With r2SCAN, we obtain for the (0001) face of platinum telluride Pt2Te3 [R-3m, no. 166] an adsorption energy E_ads of O at the r2SCAN level of 2.44 eV, a r2SCAN Ead(CO) of -0.03 eV and a ΔE(O*) − ΔE(CO*) computed with r2SCAN of 2.463 eV. With r2SCAN, we obtain for the Os-Cu-Sn compound OsCu48Sn15 [Fmm2, no. 42] a shear modulus of elasticity of 42 GPa and a tensile modulus of 114 GPa. Calculations on the La-Au-Ga-Bi compound La11Au12GaBi16 [P-4, no. 81] with PBEsol yield a density ρ of 11.30 g/cm^3, a signed distance to the hull of all other phases (positive above) of 35 meV/atom and a DOS at the Fermi level of 0.35 per eV per atom. Calculations on the indium tin sulfide In2SnS [I-42d, no. 122] with r2SCAN+rVV10 yield a formation energy of the most stable exchange antisite pair of 0.83 eV. With HSE06, as a correction to r2SCAN+rVV10, we obtain for the (010) surface of β-GaO(OH) [Pmn21] an ionization potential from the HSE06 hybrid functional of 6.35 eV and an EA (HSE06, most stable surface) of 0.93 eV. Calculations on the neodymium scandium antimonide NdScSb [I4/mmm, no. 139] with r2SCAN+rVV10 yield a formation energy of -1.04 eV per atom. With the study of a defect (r2SCAN, along one configuration coordinate), we obtain for a K atom occupying an Al lattice site (K_Al) in copper cadmium aluminum sulfide CuCdAlS3 [Cm, no. 8] a full width at half-maximum (FWHM) of the defect-related PL band at 300 K of 0.19 eV. With r2SCAN, we obtain for a Se interstitial (Se_i) in zirconium nickel silicide ZrNi2Si2 [I4/mmm, no. 139] (remark: sensitive to the k-mesh) an E_bind (single Se interstitial) of -4.84 eV. Calculations on MnCo5Ga2 [R-3m] with r2SCAN yield a shear modulus of elasticity of 95 GPa and a tensile modulus of 245 GPa. With PBEsol, harmonic, we obtain for the scandium zinc oxide Sc3ZnO [Pm-3m, no. 221] a lowest non-acoustic phonon frequency at Γ using the PBEsol functional (negative values denote imaginary modes) of 143 cm^-1, a PBEsol maximum zone-center phonon frequency without the nonanalytic term of 516 cm^-1, a lowest phonon frequency at cell-doubling q-points (PBEsol, negative if imaginary) of 18 cm^-1, a PBEsol frequency of the most unstable phonon mode (negative, or 0 if no mode is unstable) of 0 cm^-1, a highest phonon frequency calculated with PBEsol of 516 cm^-1 and an average phonon frequency (PBEsol) of 243 cm^-1. With r2SCAN, we obtain for the barium copper phosphide BaCu4P2 [R-3m, no. 166] a mean atomic volume of 16.6 Å3/atom. Calculations on the copper cadmium gallium telluride CuCd2GaTe4 [I-42m, no. 121] with r2SCAN yield a mean atomic volume of 31.1 Å3/atom. With r2SCAN, we obtain for the (100) face of Sc-Pd-Sn compound ScPd6Sn [Fm-3m, no. 225] a surface energy γ of 1.67 J/m^2. With HSE06, we obtain for Ca2V2O7 (calcium pyrovanadate) [P-1, no. 2] an electronic dielectric constant of 3.51, a frequency of the lowest-lying optic mode at the zone centre of 70 cm^-1 and a maximum zone-center phonon frequency with LO-TO splitting of 1021 cm^-1. Calculations on the yttrium cadmium zirconium nitride Y7CdZr8N16 [P-1, no. 2] with r2SCAN yield a formation energy of -1.84 eV per atom. With a learned potential, on slabs that it relaxed and DFT didn't, we obtain for the La-Ni-Pt compound La2NiPt [Amm2, no. 38] an area-weighted surface energy of the Wulff shape (MLIP-relaxed slabs, no DFT relaxation) of 1.139 J/m^2, an area fraction of the dominant facet family in the Wulff shape (MLIP-relaxed slabs, no DFT relaxation) of 40 %, a Wulff shape flatness (MLIP-relaxed slabs, no DFT relaxation) of 1.1, a Wulff shape elongation (MLIP-relaxed slabs, no DFT relaxation) of 1.06 and a sphericity of the equilibrium crystal shape from slabs relaxed with a machine-learning potential rather than DFT of 0.93.